Simulation summary

We ran DFT-r2SCAN on Na6UO6 (R-3) and found that its theoretical Eg^dir is 2.58 eV and its theoretical band gap including spin-orbit coupling is 2.25 eV.